Computed values

Calculations on Ni3Fe4 [C2/m] with PET-OMat-S (machine-learned potential) yield a lowest zone-centre optic mode frequency (negative when imaginary) of -61.25 cm-1. Calculations on hexagonal NaLiHg [P6̄m2] with SevenNet-0 (machine-learned potential) yield a lowest zone-centre optic mode frequency (negative when imaginary) of -43.09 cm-1. Calculations on orthorhombic SnSi₅ [Imm2] (pressurized to 0.5 GPa) with MACE-MPA-0 (machine-learned potential) yield a lowest zone-centre optic mode frequency (negative when imaginary) of 105.0 cm-1. With PET-OMat-S (machine-learned potential), we obtain for CrNbCSi [R3m] a lowest zone-centre optic mode frequency (negative when imaginary) of 119.6 cm-1. With PBEsol, we obtain for a sheet of InS (+0.75% biaxial strain in its plane) a lowest zone-centre optic mode frequency (negative when imaginary) of 45.24 cm-1. With PBEsol, we obtain for CSi3 [P-4m2] a lowest zone-centre optic mode frequency (negative when imaginary) of 174.3 cm-1. Calculations on rhombohedral ZnGeN₂ [R3m] with PBE yield a lowest zone-centre optic mode frequency (negative when imaginary) of 121.0 cm-1. With MACE-MPA-0 (machine-learned potential), we obtain for tetragonal KLaNb₂O₆ [P4/mmm] a lowest zone-centre optic mode frequency (negative when imaginary) of -51.55 cm-1. Calculations on a two-dimensional crystal of GeSe with LDA yield a lowest zone-centre optic mode frequency (negative when imaginary) of 25.19 cm-1. With PET-MAD-S 1.6+D3(BJ) (machine-learned potential), we obtain for monoclinic CuScCl₂Br₂ [Cm] a lowest zone-centre optic mode frequency (negative when imaginary) of 42.54 cm-1. With PBEsol, we obtain for cubic TiGeO₄ [F4̄3m] (pressurized to 4.5 GPa) a lowest zone-centre optic mode frequency (negative when imaginary) of -130.8 cm-1. Calculations on trigonal SrGaGeH [P3m1] (under biaxial strain of +2% in the (101̄0) plane, other dimensions fixed) with PET-OMat-S+D3(BJ) (machine-learned potential) yield a lowest zone-centre optic mode frequency (negative when imaginary) of 113.7 cm-1. With SevenNet-0 (machine-learned potential), we obtain for monoclinic Rb₂PNO₆ [Pm] a lowest zone-centre optic mode frequency (negative when imaginary) of 21.93 cm-1. With r²SCAN+rVV10, we obtain for hexagonal BN [P6₃/mmc] (under biaxial strain of +2% in the (0001) plane, other dimensions fixed) a lowest zone-centre optic mode frequency (negative when imaginary) of 28.87 cm-1. With PBEsol, we obtain for L12 PdCu3 [Pm-3m] a lowest zone-centre optic mode frequency (negative when imaginary) of 154.3 cm-1. Calculations on trigonal Mg₄CdZnO₆ [P3̄m1] with PET-OMat-S (machine-learned potential) yield a lowest zone-centre optic mode frequency (negative when imaginary) of 71.87 cm-1. Calculations on CuAl2-type Zr₂Rh (-0.75% biaxial strain parallel to (001)) with PBEsol yield a lowest zone-centre optic mode frequency (negative when imaginary) of 94.13 cm-1. With MACE-MPA-0 (machine-learned potential), we obtain for AgCuIn [Imma] a lowest zone-centre optic mode frequency (negative when imaginary) of -39.17 cm-1. Calculations on ZnTeO4 [F-43m] with PBEsol yield a lowest zone-centre optic mode frequency (negative when imaginary) of -118.3 cm-1, an orientationally averaged electronic relative permittivity ε_r,∞ of 2.847, a static refractive index n(0) averaged over directions of 1.687 and an optical birefringence (extraordinary minus ordinary) of 0.000. Calculations on HfSiC2 [P-4m2] with PBE yield a lowest zone-centre optic mode frequency (negative when imaginary) of 220.3 cm-1. Calculations on tetragonal Pb₂ZrHfO₆ [P4mm] with MACE-MPA-0 (machine-learned potential) yield a lowest zone-centre optic mode frequency (negative when imaginary) of -58.53 cm-1. Calculations on rhombohedral ordered In₀.₅Al₀.₅Sb [R3m] (-2% axial strain in the [0001] direction) with PBE yield a lowest zone-centre optic mode frequency (negative when imaginary) of 39.35 cm-1. With PBE, we obtain for Hf3Ag [Pm-3m] a lowest zone-centre optic mode frequency (negative when imaginary) of 85.48 cm-1. With PET-OMat-S (machine-learned potential), we obtain for rhombohedral In₂Ga₂SbAs₃ [R3m] a lowest zone-centre optic mode frequency (negative when imaginary) of 28.95 cm-1. With MACE-MPA-0+D3(BJ) (machine-learned potential), we obtain for hexagonal BiTeCl [P6₃mc] (+1.5% axial strain in the [0001] direction) a lowest zone-centre optic mode frequency (negative when imaginary) of 22.76 cm-1. Calculations on TiTa5C6 [P-3m1] with PET-OMAD-S (machine-learned potential) yield a lowest zone-centre optic mode frequency (negative when imaginary) of 70.74 cm-1. When SiO2 (P42/mnm) is measured, the refractive index is 1.815 (stishovite, at 589 nm, mean over directions) and the size of the birefringence is 0.027 (stishovite, at 589 nm). When SiO2 (phase not stated) is measured, the electronic permittivity is 2.3 (square of refractive index). With PBEsol, we obtain for stishovite (SiO₂) a lowest zone-centre optic mode frequency (negative when imaginary) of 216.7 cm-1, an orientationally averaged electronic relative permittivity ε_r,∞ of 3.466, a static refractive index n(0) averaged over directions of 1.862 and an optical birefringence (extraordinary minus ordinary) of 0.048. Calculations on orthorhombic InAlPSb [Pmm2] (-2% biaxial strain parallel to (001)) with revPBE+D3(BJ) yield a lowest zone-centre optic mode frequency (negative when imaginary) of 50.11 cm-1. Calculations on orthorhombic ordered Si₀.₅Ge₀.₅ [Pmm2] with PET-MAD-S 1.6 (machine-learned potential) yield a lowest zone-centre optic mode frequency (negative when imaginary) of 80.54 cm-1. With PET-OMAD-S (machine-learned potential), we obtain for Ti3Nb2CN4 [R3m] a lowest zone-centre optic mode frequency (negative when imaginary) of 112.1 cm-1. With PBEsol, we obtain for AlB2-type WB₂ [P6/mmm] a lowest zone-centre optic mode frequency (negative when imaginary) of 216.4 cm-1. Calculations on Ge2SSe [R-3m] with PBEsol yield a lowest zone-centre optic mode frequency (negative when imaginary) of -84.25 cm-1.